{"formula": "bare W(100)", "case": "one impact of a neutral 25 eV He atom, incident along the normal, on a line that passes 1.19 Å from W at the top and 1.11 Å from W 1.5 Å below the top, slab at 0 K, at the moment of the greatest force on the projectile", "xc": "r2SCAN molecular dynamics", "remark": "one trajectory, not a mean", "force felt by the impacting particle [eV/Å]": 79.4, "instantaneous distance of the projectile from the nearest tungsten atom [angstrom]": 1.05, "depth z of the projectile (z = 0 at the topmost host atom, z > 0 below) [angstrom]": 0.69, "projectile's kinetic energy [eV]": 4.50}
{"formula": "bare Pt(111)", "case": "one impact of a neutral 14.3 eV Xe atom, incident at 45° from the normal, on a line that passes 1.37 Å from Pt at the top and 0.74 Å from Pt at the top, slab at 0 K, at the moment of the greatest force on the projectile", "xc": "r2SCAN molecular dynamics", "remark": "one trajectory, not a mean", "force felt by the impacting particle [eV/Å]": 21.4, "instantaneous distance of the projectile from the nearest platinum atom [angstrom]": 2.02, "depth z of the projectile (z = 0 at the topmost host atom, z > 0 below) [angstrom]": -1.86, "projectile's kinetic energy [eV]": 8.01}
{"formula": "monolayer MoS₂", "case": "one impact of a neutral 5 eV H atom, incident along the normal, on a line that passes 1.44 Å from S at the top and 1.89 Å from S at the top, slab at 0 K, at the moment of the greatest force on the projectile", "xc": "r2SCAN molecular dynamics", "remark": "one trajectory, not a mean", "force felt by the impacting particle [eV/Å]": 3.3, "instantaneous distance of the projectile from the nearest molybdenum atom [angstrom]": 1.54, "depth z of the projectile (z = 0 at the topmost host atom, z > 0 below) [angstrom]": 1.11, "projectile's kinetic energy [eV]": 4.52}